First-principles data

the AlPO4 molecular sieve with the ATO structure at 8 bar and 345 K (pure CF4) was studied in r2SCAN-D4, where its heat of adsorption equals 33.3 kJ/mol.

SiO2 with the STF topology at 360 K and 8 bar (pure Cl2) was studied in PBE-D4, where its heat of adsorption equals 37.0 kJ/mol, its intracrystalline transport barrier equals 2.62 RT and its log₁₀ of Henry's constant KH in mmol/(g·bar) equals 1.73.